Simulation summary

Mn2FeGa [F-43m], -1% biaxial strain in the (001) plane / revTPSS / density of states within about 0.2 eV of the Fermi energy 0.935 states/eV per atom / avg. Fermi velocity vF 1.646 10⁵ m/s / spin polarization near EF 20.59 % / largest on-site spin moment 3.007 Bohr magnetons
Sc2ZnAl [P4/mmm, no. 123], under biaxial strain of +2% in the (110) plane / r2SCAN / density of states within about 0.2 eV of the Fermi energy 0.591 states/eV per atom / avg. Fermi velocity vF 3.839 10⁵ m/s / elastic strain energy 8.880 meV atom⁻¹ / average in-plane stress (σxx + σyy)/2 (tensile > 0) 3.557 GPa
Sr2Cu2Al [Immm, no. 71] / r2SCAN / density of states within about 0.2 eV of the Fermi energy 0.584 states/eV per atom / ħω_p (directional average) 4.145 eV / (ρλ)_avg over directions 16.77 10⁻¹⁶ Ω m²
alpha-Sr2VO4 [I4/mmm, no. 139] / r²SCAN+D3(BJ)-ATM / density of states within about 0.2 eV of the Fermi energy 0.275 states/eV per atom / spin polarization near EF 96.40 % / largest on-site spin moment 0.853 Bohr magnetons
HgSnBiP [I2_12_12_1, no. 24], using the HgSnBiAs cell parameters / PBEsol (remark: doubtful: the average over energy may be far from the value at the Fermi level itself, and can even change the other way) / density of states within about 0.2 eV of the Fermi energy 0.204 states/eV per atom
LuNi2Si2 [I4/mmm, no. 139], +2% uniaxial deformation along [100], cell otherwise fixed / HSE06 / density of states within about 0.2 eV of the Fermi energy 0.398 states/eV per atom / elastic strain energy 4.258 meV atom⁻¹ / longitudinal stress in uniaxial tension (+) or compression (−) 4.705 GPa
Lu3Sb2S [P-3m1, no. 164], using the Sc3Sb2S cell parameters / HISS / density of states within about 0.2 eV of the Fermi energy 0.202 states/eV per atom
WNi2Al [P4/mmm, no. 123] / HSE12+SOC / density of states within about 0.2 eV of the Fermi energy 0.589 states/eV per atom / avg. Fermi velocity vF 5.097 10⁵ m/s
ScTiNi4Al2 [P4/mmm, no. 123] / WC / density of states within about 0.2 eV of the Fermi energy 0.666 states/eV per atom
ZnTlF6 [P-1] / r²SCAN+D3(BJ) / density of states within about 0.2 eV of the Fermi energy 0.601 states/eV per atom
AgCu4 [I4/m, no. 87] / PBEsol / density of states within about 0.2 eV of the Fermi energy 0.295 states/eV per atom
Sn2TiSe6 [R-3] / r²SCAN+rVV10 / density of states within about 0.2 eV of the Fermi energy 0.191 states/eV per atom
VAu3 [Pm-3m, no. 221] / r2SCAN (remark: doubtful) / density of states within about 0.2 eV of the Fermi energy 0.755 states/eV per atom / spin polarization near EF 44.09 % / largest on-site spin moment 2.863 Bohr magnetons
ScSn [Cmcm, no. 63] / PBEsol / density of states within about 0.2 eV of the Fermi energy 0.590 states/eV per atom / avg. Fermi velocity vF 4.253 10⁵ m/s / ħω_p (directional average) 3.635 eV / (ρλ)_avg over directions 16.85 10⁻¹⁶ Ω m²
SrCaAu2Zn [Imm2, no. 44], under uniaxial strain of +2% in the [001] direction / r²SCAN-L / density of states within about 0.2 eV of the Fermi energy 0.458 states/eV per atom
La2Ga2AlAs5 [I-4m2], on the lattice of In2Ga2AlAs5 / PBEsol / density of states within about 0.2 eV of the Fermi energy 0.088 states/eV per atom
WAl [P4/nmm, no. 129], using the WSi cell parameters / LDA / density of states within about 0.2 eV of the Fermi energy 0.466 states/eV per atom / avg. Fermi velocity vF 4.372 10⁵ m/s
CoGa2Al6 [P-62m] / BEEF-vdW / density of states within about 0.2 eV of the Fermi energy 0.273 states/eV per atom
Mg2YZn3 [P4/mmm, no. 123] / PBEsol (remark: doubtful) / density of states within about 0.2 eV of the Fermi energy 0.486 states/eV per atom
SrIrGe2 [R-3m, no. 166], using the SrNiGe2 cell parameters / BEEF-vdW / density of states within about 0.2 eV of the Fermi energy 0.508 states/eV per atom / avg. Fermi velocity vF 4.633 10⁵ m/s
ScYPt2 [P4/mmm, no. 123] / r2SCAN / density of states within about 0.2 eV of the Fermi energy 0.548 states/eV per atom / avg. Fermi velocity vF 6.969 10⁵ m/s / ħω_p (directional average) 6.662 eV / in-plane Drude plasma frequency 6.695 eV / unscreened plasma frequency along c 6.597 eV / (ρλ)_avg over directions 8.954 10⁻¹⁶ Ω m²
ScIrAg6 [Fm-3m, no. 225] / r²SCAN+SOC (remark: doubtful) / density of states within about 0.2 eV of the Fermi energy 0.481 states/eV per atom
Zr2AgAl [Pmm2, no. 25] / PBEsol / density of states within about 0.2 eV of the Fermi energy 0.756 states/eV per atom / avg. Fermi velocity vF 2.967 10⁵ m/s / ħω_p (directional average) 3.765 eV / (ρλ)_avg over directions 13.79 10⁻¹⁶ Ω m²
AgScZr2 [Pmm2, no. 25], using the MgScZr2 cell parameters / optB88-vdW / density of states within about 0.2 eV of the Fermi energy 1.403 states/eV per atom / avg. Fermi velocity vF 2.105 10⁵ m/s
GaAlNSb [P3m1, no. 156] / r2SCAN / density of states within about 0.2 eV of the Fermi energy 0.252 states/eV per atom
LaAuZn2Ga [I-4m2, no. 119] / HSE06 / density of states within about 0.2 eV of the Fermi energy 0.586 states/eV per atom
MoAl5 [Amm2, no. 38] / HSE06 / density of states within about 0.2 eV of the Fermi energy 0.367 states/eV per atom
V3Al [P4/mmm], -1.6% biaxial strain in the (100) plane / LAK / density of states within about 0.2 eV of the Fermi energy 0.711 states/eV per atom / avg. Fermi velocity vF 2.903 10⁵ m/s
AuInSn [P4_2/mmc, no. 131] / r2SCAN / density of states within about 0.2 eV of the Fermi energy 0.319 states/eV per atom / ħω_p (directional average) 6.543 eV / in-plane Drude plasma frequency 6.646 eV / unscreened plasma frequency along c 6.331 eV / (ρλ)_avg over directions 13.19 10⁻¹⁶ Ω m² / basal-plane ρλ 12.82 10⁻¹⁶ Ω m²
Be2Ta [P6/mmm, no. 191] / PBEsol / density of states within about 0.2 eV of the Fermi energy 0.315 states/eV per atom / avg. Fermi velocity vF 5.495 10⁵ m/s / ħω_p (directional average) 4.950 eV / in-plane Drude plasma frequency 3.602 eV / unscreened plasma frequency along c 6.897 eV / (ρλ)_avg over directions 11.96 10⁻¹⁶ Ω m²
Ti3S4Se2 [Cm, no. 8] / vdW-DF-cx / density of states within about 0.2 eV of the Fermi energy 0.206 states/eV per atom
Ta7Mo [Cmmm, no. 65] / r2SCAN / density of states within about 0.2 eV of the Fermi energy 1.144 states/eV per atom